Calculated properties

Within PET-OMat-S+D3(BJ) (machine-learned potential), Li4BrCl3 (space group Pm-3m, no. 221) is found to have a ΔH_mix relative to LiCl (Fm-3m) and LiBr (Fm-3m) of 12.67 meV atom⁻¹.